Computed values

Crystal & Space group & Theory & Calculated lowest direct band-gap energy E_dir [eV] \\
\hline
tetragonal Na2BaSiTe4 & I-42m, no. 121 & SCAN & 1.385 \\